DFT (PBE) gives GaAl5AsP5 in Cm a mean nearest-neighbour (NN) distance of arsenic for a coordination number of 6 of 2.628 angstrom and a mean nearest-neighbour (NN) distance of phosphorus for a coordination number of 6 of 2.550 angstrom.